Simulation summary

With DD-r²SCANH with spin-orbit coupling, we obtain for Cd₆Te₅S (P31m, #157) an Eg^dir − Eg (DD-r2SCANH) of 0.00 eV.